Calculations on Hf₄NbMoC₆ in C2/m with r²SCAN yield a lowest optical phonon at the zone centre (negative if imaginary) of 97.49 cm⁻¹.